Within HSE06, Cd2CuZnO4 [P-42m] (remark: doubtful: the cell and its end members may not have kept one structure) is found to have an energy of mixing from Cd3ZnO4 and Cu3ZnO4 in the P-43m structure of -91.12 meV/atom.